Computed values

[r²SCAN] half-Heusler ZrPdPb: density = 10.07 g/cm³, energy above competing phases = -106 meV/atom, cohesive energy = 4.84 eV/atom
[r²SCAN] Mo1 Re1 Si2 [P2_1], (102) face: surface energy = 2.48 J/m2